DFT results

| Crystal | Symmetry | Functional | Calculated Eg^dir − Eg (TASK) [eV] |
|---|---|---|---|
| ordered Al₂CSe₀.₅S₀.₅ | I4̄, No. 82 | TASK | 0.00 |